Compound & Space group & System & Method & Remark & Result \\
\hline
wet-etch step in which aqueous OH⁻ cleaves the SiC or SiCO model cluster Si(CH2SiH3)2F-CH2SiH3 at the Si-C bond & - & extra explicit waters: 3, etchant: 1 M, mechanism: associative & ωB97M-V/SMD//B3LYP-D4 & this method missed its lab check & gas-phase electronic energy component of the Gibbs free energy of activation at 25 °C -55.8 kJ/mol; continuum solvation contribution to ΔG‡ at 25 °C 91.7 kJ/mol; ΔZPVE term in ΔG‡ (25 °C) 9.8 kJ/mol; thermal enthalpy contribution to ΔG‡ at 25 °C -1.7 kJ/mol; −TΔ‡S (25 °C) 58.6 kJ/mol \\
the gas-phase dissociative electron attachment e⁻ + SiMe2Br2 → SiMeBr2 + CH3⁻ & - & - & B2GP-PLYP-D3(BJ)//ωB97X-D3(BJ) & not checked against measurements & thermodynamic energy threshold E_thr at 0 K 3.85 eV \\
one C atom filling a single Si vacancy in the top atomic layer of the Si-terminated (111) facet of NiSi2 & - & off-site relaxation of C & BEEF-vdW on rescaled rev-vdW-DF2 geometries & the same calculation in rev-vdW-DF2 missed its lab check on pure metals; reference state: a whole plane shifted sideways, so it may depend on the slab's size & segregation energy relative to the equivalent site 4.6 Å below the surface (negative if this site is favored) -0.59 eV \\
amorphous oxide with a metal composition of In:Ga:Zn = 3:2:1 & - & In atom (bonded to 5 O; to 6 O without the defect; 2.34 Å from the defect) at an O vacancy (charge +2; the missing O was bonded to 3 In and 1 Ga; nearest metals Ga at 2.1 Å, In at 2.3 Å, In at 2.4 Å, In at 2.8 Å and Zn at 2.9 Å) & LAK on r²SCAN geometries & such values missed their lab check, which had only other elements; a learned potential made the glass; includes a lasting rearrangement of the glass & C_Q(¹¹⁵In) 252 MHz \\
W (110), bare & - & reaction MoOF4 → MoF4* + O*, lateral cell area 1.13 nm², under 10 Pa of gas & transition-state theory on optB88-vdW//r²SCAN+rVV10 & r2SCAN+rVV10 missed its lab check on sticking probabilities; a higher saddle may lie on the way & log10 of the fraction of impinging molecules that react at 250 °C 0.0 \\
gaseous Hf(NMe2)2 & - & name: bis(dimethylamido)hafnium & r²SCAN-D4//ωB97X-D3(BJ) & not checked against measurements & vertical ionization energy 5.65 eV; adiabatic ionisation potential (AIP) 5.44 eV \\
vacancy of S in free-standing monolayer WSSe (Janus 2H) & - & - & HSE & such values missed their lab check & transition level ε(0/+) measured from the VBM -0.26 eV; transition level ε(0/+) measured down from the CBM 2.50 eV; CTL (+1/0) w.r.t. vacuum -6.08 eV; transition level ε(-/0) measured from the VBM 1.94 eV; transition level ε(-/0) measured down from the CBM 0.30 eV; CTL (0/-1) w.r.t. vacuum -3.87 eV \\
hydroxylated α-Al2O3 (0001) facet with bridge-bonded OH at a surface concentration of 15.3/nm² & - & Si atom (bonded to 2 F, and to O of the surface) of intact adsorbed SiF2, 0.73 nm⁻² coverage & HSE06 ΔSCF on r²SCAN+rVV10 geometries & not checked against measurements & shift in Si 2p3/2 core ionisation energy relative to silicon attached to 2 F in SiF2 gas -4.09 eV \\
C & Fd-3m & under a constant hydrostatic pressure of 4 GPa, in tension along [100], other stresses relaxed, stress and strain counted from the hydrostatic state & r²SCAN & past the first instability in r2SCAN & true tensile stress at 32.5% strain 217.7 GPa; true tensile stress at 35% strain 221.2 GPa; true tensile stress at 37.5% strain 222.7 GPa; true tensile stress at 40% strain 220.9 GPa; true tensile stress at 42.5% strain 217.6 GPa \\
SrPd3O4 (strontium palladium oxide) & Pm-3n, cubic & r2SCAN lattice parameters and atomic positions & r²SCAN + SOC & it has a gap, or nearly one, in some functional, so may be no metal & average carrier speed at the Fermi level 1.79 ×10⁵ m/s \\
α-cristobalite SiO2(101) slab terminated by 4.9 single Si–OH groups per nm² of surface & - & etch step (*O)2SiF2 + NH3(g) → (*O)SiF2(NH2) + *OH (NH3 breaking the Si-O back bond; once the site has reacted with 1 HF), simulation box with 1.63 nm² in-plane area & HSE06-D3(BJ)//r²SCAN+rVV10 & r2SCAN+rVV10 missed its lab check on barriers & activation energy Ea with respect to the adsorbed reactant state 1.50 eV; transition state energy ETS referenced to the free reactants 0.81 eV; reverse activation energy 0.53 eV \\
reaction CH2CHCHCHO* + O* → CH2CHCHCO* + OH* on the Rh(211) surface & - & - & optB88-vdW//rev-vdW-DF2 & the same calculation in rev-vdW-DF2 missed its lab check & transition-state energy relative to the separately adsorbed reactants 1.57 eV \\
bare Ru(0001) & - & tricarbonyl(trimethylenemethane)ruthenium adsorbed on a full inhibitor layer of (dimethylamino)trimethylsilane (bound by SiMe3(NMe2) → SiC5H14N* + ½ H2; 1.9 per nm²), 1.57 nm² cell & rev-vdW-DF2//r²SCAN+rVV10 & not checked against measurements; it binds more strongly between the inhibitors & energy of molecular adsorption, with negative values meaning bound 0.05 eV \\
zinc blende GaN with Be on 2.08% of the cation sites and O on 2.08% of the anion sites & - & stress-free, one quasi-random Ga47BeN47O cell & GGA-PBEsol & not checked against measurements & total energy relative to the wurtzite structure 11.3 meV per formula unit \\
reaction COH* → OH* + C* on Mo/Si-terminated tetragonal MoSi2(110) & - & - & rev-vdW-DF2 & not checked against measurements & reaction energy for separately adsorbed reactants and products -0.74 eV \\
ZnInGaO4 (indium gallium zinc oxide) & R3m, rhombohedral & Na substituting for Ga, modeled as ordered, charge state q = -2 & HSE & its small supercell probably lowers the symmetry & on-site IFC of Na (softest axis) 7.4 eV/Å²; middle eigenvalue of the on-site force-constant matrix of Na 8.0 eV/Å²; on-site force constant of Na along the stiffest direction 8.1 eV/Å² \\